* hexagonal copper aluminum disulfide (P63/mmc), +1.2% axial strain in the [11-20] direction: GGA-PBEsol lowest optical phonon at the zone centre (negative if imaginary) 22.53 cm⁻¹, mean electronic relative permittivity 7.037, long-wavelength refractive index (mean over directions) 2.653 [experiment: unstrained CuAlS2 (chalcopyrite, I-42d): refractive index = 2.4]
* orthorhombic Mo-Al-Rh compound Mo2AlRh (Pmm2): PET-OMat-S (machine-learned potential) lowest optical phonon at the zone centre (negative if imaginary) -56.61 cm⁻¹
* tetragonal CdCuOS (P4/nmm), ε_biax = +1.5% in the (100) plane: HSE03 lowest optical phonon at the zone centre (negative if imaginary) 12.06 cm⁻¹
* Pt5In (P-62m): r2SCAN meta-GGA lowest optical phonon at the zone centre (negative if imaginary) 53.58 cm⁻¹
* Mg2SiO4 (Fd-3m), +2% biaxial strain in the (110) plane: r2SCAN+D4 lowest optical phonon at the zone centre (negative if imaginary) 194.3 cm⁻¹, mean electronic relative permittivity 2.913, long-wavelength refractive index (mean over directions) 1.707 [experiment: unstrained Mg2SiO4 (forsterite): refractive index = 1.67 (at 589 nm, single value for birefringent crystal)]
* trigonal AlAsSiS (P3m1): PET-MAD-S 1.6+D3(BJ) (machine-learned potential) lowest optical phonon at the zone centre (negative if imaginary) 89.57 cm⁻¹, mean lattice thermal conductivity at 300 K 33.13 W/(m K), lattice thermal conductivity across the c axis at 300 K 47.53 W/(m K), lattice thermal conductivity along the c axis at 300 K 4.327 W/(m K), mean lattice thermal conductivity at 300 K with a single isotope of each element 33.45 W/(m K)
* triclinic W-Nb compound WNb2 (P-1): GGA-PBEsol lowest optical phonon at the zone centre (negative if imaginary) 115.1 cm⁻¹
* rhombohedral niobium molybdenum sulfide (Nb3MoS8) (R3m): rVV10 lowest optical phonon at the zone centre (negative if imaginary) 76.82 cm⁻¹
* tetragonal cesium indium telluride (CsInTe2) (I-4m2): GGA-PBEsol lowest optical phonon at the zone centre (negative if imaginary) 47.07 cm⁻¹
* monoclinic BaMgPO4F (C2/c): GGA-PBEsol lowest optical phonon at the zone centre (negative if imaginary) 37.88 cm⁻¹, mean electronic relative permittivity 2.877, long-wavelength refractive index (mean over directions) 1.696
* TiNbTa4 (F-43m): HSE06 hybrid DFT lowest optical phonon at the zone centre (negative if imaginary) -92.76 cm⁻¹
* cubic lithium silver selenide (LiAgSe) (F-43m): r2SCAN meta-GGA lowest optical phonon at the zone centre (negative if imaginary) 112.3 cm⁻¹
* orthorhombic palladium silicide (Pd4Si) (Cmmm): r2SCAN meta-GGA lowest optical phonon at the zone centre (negative if imaginary) 93.67 cm⁻¹
* Li2TlAsO4 (I-42m): GAM lowest optical phonon at the zone centre (negative if imaginary) 72.73 cm⁻¹, mean electronic relative permittivity 3.718, long-wavelength refractive index (mean over directions) 1.928, birefringence (extraordinary less ordinary index) -0.025
* triclinic mercury indium aluminum bromide (Hg2InAlBr4) (P1), fixed Hg2InAlCl4 cell: GGA-PBEsol lowest optical phonon at the zone centre (negative if imaginary) 14.71 cm⁻¹
* tetragonal cadmium cyanamide (I-42d), ε_biax = -1.5% in the (100) plane: HSE06 hybrid DFT lowest optical phonon at the zone centre (negative if imaginary) 31.58 cm⁻¹